First-principles data

PBEsol on HSE06 geometries run on monoclinic zirconia, Zr_i defect, charge +3, spin 1/2, about C1 symmetry, nucleus: Zr with 7 O at 2.03 to 2.38 Å and 1 Zr at 2.57 Å, part of the defect and with the most spin (remark: hardly checked against measurements for such a metal; much of the isotropic part may be the PAW potential's error; the isotropic part is numerically unsure by about 3 MHz; the orbital term is left out, and may be large; the isotropic part lacks core polarization) finished: isotropic ⁹¹Zr hyperfine coupling a = 28.2 MHz
DD-PBE0 on HSE06 geometries run on HfZrO4 (space group Pc), interstitial O next to interstitial O, polar orthorhombic phase, Hf and Zr in alternate (001) planes, charge +1, spin 1/2, about C1 symmetry, nucleus: Zr with 7 O at 2.04 to 2.25 Å, 2.18 Å from the atom with the most spin (remark: this charge is never the stable one; the isotropic part is numerically unsure by about 3 MHz; the isotropic part lacks core polarization) finished: isotropic ⁹¹Zr hyperfine coupling a = 1.84 MHz
PBEsol on HSE06 geometries run on tetragonal ZrSiO4 (zirconium silicate) (space group I41/amd), N_O defect, charge 0, spin 1/2, about Cs symmetry, nucleus: Zr with 7 O at 2.13 to 2.33 Å and 1 N at 2.28 Å, 2.28 Å from the atom with the most spin (remark: the isotropic part is numerically unsure by about 3 MHz; the isotropic part lacks core polarization) finished: isotropic ⁹¹Zr hyperfine coupling a = 8.60 MHz